Simulation summary

Formula; System; Functional; Remark; Result
Al(CH3)3I adsorbed on Al/Sc-terminated Al3Sc(111); -; optB88-vdW//rev-vdW-DF2; "the same calculation in rev-vdW-DF2 missed its lab check; an adsorbate has partly split"; reaction energy to form it from solid aluminum and gaseous CH4, HI and H2 -0.94 eV
W(CH3)3 adsorbed on the W (110) facet; -; RPBE//rev-vdW-DF2; the same calculation in rev-vdW-DF2 missed its lab check; energy of formation from W(s), CH4(g) and H2(g) 2.66 eV
cyclo-[C(C(C)(CH3))CCC(C)CHCH] on Ru(0001); -; RPBE//rev-vdW-DF2; the same calculation in rev-vdW-DF2 missed its lab check; ΔEf [CH4(g)/H2(g) reference] 13.64 eV
CH2C adsorbed on the Mo (111) facet; -; rev-vdW-DF2; this method missed its lab check; ΔEf [CH4(g)/H2(g) reference] 1.37 eV
SiOC(CH3)(CHC(CH3)(O)) adsorbed on Ru/Si-terminated CsCl-type RuSi(110); -; rev-vdW-DF2; this method missed its lab check; formation energy w.r.t. CH4(g) + H2O(g) + SiH4(g) + H2(g) 4.02 eV
substitutional fluorine impurity (F_O) in amorphous In-Ga-Zn-O of composition In:Ga:Zn = 2:1:3; former O site (originally In/In/Zn/In neighbors at 2.10/2.10/2.17/2.26 Å), EF at CB edge, vs. 1/2 F2 and 1/2 O2; HSE06 (relaxed in HSE06); "a learned potential made the glass; not checked against measurements; one site in one model"; "E^f (q = +1) -1.36 eV; E^f (q = -1) 1.20 eV"
O_i in a-In-Zn-O (In:Zn = 1:3); at a site where it rests at charge 0 as a peroxide ion, with O bonded to Zn at 2.06 Å, Zn at 2.06 Å, In at 2.40 Å, and O bonded to Zn at 1.96 Å, Zn at 2.16 Å, Zn at 2.24 Å, Fermi level at the conduction band minimum, against ½O2; DD-PBE0; "a learned potential made the glass; not checked against measurements, and a related check on crystals missed; one site in one model"; E^f (q = 0) 0.75 eV
RhO adsorbed on Rh(211); -; optB88-vdW//rev-vdW-DF2; the same calculation in rev-vdW-DF2 missed its lab check; energy of formation from Rh(s), H2O(g) and H2(g) 0.27 eV